At the PBE level, TlScSe2 (R-3m) (ε = -3.6% along [0001], all other strain components zero) (remark: without LO-TO splitting) shows a maximum zone-center phonon frequency (no LO-TO splitting) of 259 1/cm.
According to MACE-MPA-0 (machine-learned potential), Cd4S3Se (Pmm2) (-0.8% biaxial strain parallel to (001)) (remark: without LO-TO splitting) has a maximum zone-center phonon frequency (no LO-TO splitting) of 265 1/cm.
At the SevenNet-l3i5 (machine-learned potential) level, Lu2MgO4 (I4/mmm) (remark: without LO-TO splitting) shows a maximum zone-center phonon frequency (no LO-TO splitting) of 894 1/cm.
At the PBEsol level, hexagonal lanthanum oxysulphide (P-3m1) ((10-10)-plane biaxial strain: +2.4%, cell clamped out of plane) (remark: without LO-TO splitting) shows a maximum zone-center phonon frequency (no LO-TO splitting) of 388 1/cm.